DFT results

According to r²SCAN+rVV10, LaLiCl₄ (I4₁/a) has a hole mass (in the ab plane) of 7.9 m_e and a hole mass (along c) of 2.5 m_e.
According to r²SCAN, Rb2KCuO2 (Pnnm) has a hole mass (along a) of 9.6 m_e, a hole mass (along c) of 16 m_e and a hole mass (along b) of 39 m_e.
At the r²SCAN+rVV10 level, PuPdI₆ (C2/m) shows a hole mass (along [10−1]) of 0.59 m_e, a hole mass (along [101]) of 7.1 m_e and a hole mass (along b) of 29 m_e.
According to r²SCAN+U, VAlSc₂O₆ (R3) has a hole mass (in the ab plane) of 14 m_e and a hole mass (along c) of 13 m_e.
According to r²SCAN+U, VMnCa₂O₆ (P2₁/m) has a hole mass (at 18° from a) of 2.7 m_e, a hole mass (along b) of 4.8 m_e and a hole mass (at 18° from the normal to the ab plane) of 9.2 m_e.
At the r²SCAN level, CuNa₅O₄ (P4/nmm) shows a hole mass (in the ab plane) of 2.0 m_e and a hole mass (along c) of 7.5 m_e.
At the r²SCAN level, CuSm₃GeS₇ (P6₃) shows a hole mass (in the ab plane) of 1.0 m_e and a hole mass (along c) of 4.5 m_e.
According to r²SCAN, Sr₃TeO₄I₂ (Amm2) has a hole mass (along b) of 1.9 m_e, a hole mass (along a) of 3.5 m_e and a hole mass (along c) of 29 m_e.